Computed values

formula, space group, lab value, functional, remark, E_f [eV/atom]
Y2La2GePTe2, P2/m, -, DFT (PBEsol), -, -1.43
Rb2Pd3Se4, Fmmm, -, AM05, -, -0.71
aluminum arsenate, F-43m, "AlAsO4 (P3121): formation enthalpy = -1431.1 kJ/mol, or -2.4721 eV/atom (298.15 K)", r²SCAN+D3(BJ)-ATM, -, -2.10
V2HfO, Cmmm, -, LAK, -, -1.19
Zn2GeTe4, I-42m, -, rev-vdW-DF2, -, -0.24
AlSc2Zr, P4/mmm, -, DFT (r2SCAN), -, -0.27
thallium(I) nitrate, R3m, TlNO3 (Pnma): formation enthalpy = -58.2 kcal/mol (298 K), DFT (r2SCAN), doubtful: it relaxed to a cell whose proportions differ from the given one's by over 8%, -0.59
BiScKCsTe4, P2/m, -, mBEEF, -, -1.05
Pd2ScSb, I4/mmm, -, DFT (PBEsol), -, -0.86
PtV3N, Pm-3m, -, DFT (r2SCAN), -, -0.90
CuNbF6, Fm-3m, -, SevenNet-l3i5+D3(BJ) (machine-learned potential), -, -2.48
ordered InP0.4Sb0.6, R3m, -, DFT-LDA, doubtful: it includes the strain energy of another functional's geometry, -0.09
W2VTiN4, Amm2, -, DFT (PBEsol), -, -1.08
Ga3Y4Mg, P4/mmm, -, PET-OMat-S (machine-learned potential), -, -0.49
hafnium germanate, I41/amd, -, DFT (r2SCAN), -, -2.81
ZnHg5Se2Te4, P3m1, -, vdW-DF-C09, -, -0.14
TiNb3C2Ge2, P3m1, -, rev-vdW-DF2, doubtful: it includes the strain energy of another functional's geometry, -0.64
AlAg3, Cmmm, -, hybrid DFT (HSE06), -, -0.04
Ba4Hf3TiO12, Amm2, -, DFT (PBEsol), -, -3.37
CdNa2Cl4, Cmmm, -, r²SCAN+D4, -, -1.83
GaPt2Mn, Fm-3m, -, hybrid DFT (HSE06), -, -0.76
Zr3Ir2PdAl3, P-62m, -, DFT (PBEsol), -, -0.89
NbTaSi2C4, P3m1, -, DFT (r2SCAN), -, 0.01
Mg2SrSb2, I4/mmm, -, hybrid DFT (HSE06), -, -0.77